DFT results

At the r2SCAN meta-GGA level, the 11 O atoms (those within 4 Å of the defect) at interstitial H (charge -1; as H on metal; nearest metals Zn at 1.7 Å, Zn at 1.7 Å, Ga at 2.2 Å, In at 2.8 Å and In at 3.0 Å) in amorphous InGaZnO4 (remark: not checked against measurements; a learned potential made the glass; usually not the lowest form at this charge; without the cell's charged background, about 0.2 eV higher per unit of positive charge) shows a mean initial-state O 1s binding-energy shift (relative to the same atoms without the defect) of -0.23 eV.